Simulation summary

Compound, System, Functional, Remark, Piezoelectric modulus e33 [C m⁻²], Piezoelectric modulus e31 [C m⁻²], Piezoelectric modulus e32 [C m⁻²], Piezoelectric modulus e15 [C m⁻²], Piezoelectric modulus e24 [C m⁻²]
polar orthorhombic (Pca21) Hf0.5Zr0.5O2, "(011) film at -3% biaxial strain, one quasi-random Hf16Zr16O64 cell, single domain, axis 1 the long one and 3 along the polarization as counted from fluorite", DFT-PBEsol, not checked against measurements, -1.73, -0.71, -1.35, 0.05, 1.06